At the r²SCAN level, the (11-20) surface of ordered In0.75Al0.25As (space group R3m) shows an ionization potential (IP) of 5.23 eV.